First-principles data

| Crystal | System | Method | Remark | Surface energy γ (mean of both faces, relative to the crystal and free O2 at 0 K) [J/m²] | Formation energy relative to monoclinic P21/c bulk and gas-phase O2 at 0 K [meV per cation] | Peroxide formation energy per added O, referenced to the clean slab and O2 (negative = exothermic) [eV] | Magnitude of the vacuum potential step across the slab [eV] |
|---|---|---|---|---|---|---|---|
| freestanding (011)-oriented monoclinic ZrO2 (P21/c) thin film with a thickness of 8 cation layers | with 1 × (O added as a peroxide) on each face per 38 Å² cell | r²SCAN on r²SCAN+rVV10 geometries | not checked against measurements | 1.6 | 482.2 | 0.095 | 0.01 |